{"compound": "theta-Al2O3", "system": "fluorine-vacancy pair (FO–VO), charge 0, spin 1/2, on the O site with 3 Al at a mean 1.83 Å and the O site with 3 Al at a mean 1.79 Å, about C1 symmetry, nucleus: Al with 3 O at 1.78 to 1.84 Å and 1 Al at 2.46 Å, 2.46 Å from the atom with the most spin", "method": "PBEsol on HSE06 geometries", "remark": "the isotropic part lacks core polarization", "²⁷Al Fermi contact coupling A_iso [MHz]": 278, "²⁷Al dipolar hyperfine coupling b (A_∥ = a_iso + 2b) [MHz]": 17.3}
{"compound": "AlN", "system": "cobalt on the aluminum site (CoAl), charge -2, spin 1, about C1 symmetry, nucleus: Al with 4 N at 1.81 to 1.92 Å, 3.15 Å from the atom with the most spin", "method": "PBEsol on HSE06 geometries", "remark": "the isotropic part lacks core polarization", "²⁷Al Fermi contact coupling A_iso [MHz]": 3.11, "²⁷Al dipolar hyperfine coupling b (A_∥ = a_iso + 2b) [MHz]": 0.70}